First-principles data

alpha-GaN, pair made of a substitutional manganese impurity at the gallium site and a native nitrogen interstitial ($\mathrm{Mn_{Ga}}$–$\mathrm{N_{i}}$), charge +1, spin 2, about Cs symmetry, nucleus: Ga with 4 N at 1.93 to 1.96 Å, 3.22 Å from the atom with the most spin, mean of 2 alike / HSE (remark: a state with opposed spins is lower; not HSE06's ground state; the isotropic part lacks core polarization) / ⁶⁹Ga principal hyperfine coupling constant (smallest in magnitude) 15.0 MHz / ⁶⁹Ga principal hyperfine coupling constant (second largest in magnitude) 15.7 MHz / largest-magnitude principal value of the ⁶⁹Ga hyperfine tensor 18.7 MHz